DFT results

A (11-20) slab of ZnGa4As4S (R3m) (6.0-Å-thick slab) was studied in HSE06, where its calculated smallest direct gap equals 1.183 eV.

Within HSE06, a (1 0 0) slab of ordered Mg0.2Cd0.4Hg0.4S (I-4m2) (4.1-Å-thick slab) is found to have a calculated smallest direct gap of 2.691 eV.